Computed values

## amorphous InGaZnO4, O atom (bonded to 1 Ga and 2 Zn at 1.82 to 1.97 Å), defect-free, quenched sample 2
HSE06 on r2SCAN geometries results
remark: such values missed their lab check; a learned potential made the glass
nuclear quadrupole coupling constant C_Q of ¹⁷O: 4.17 MHz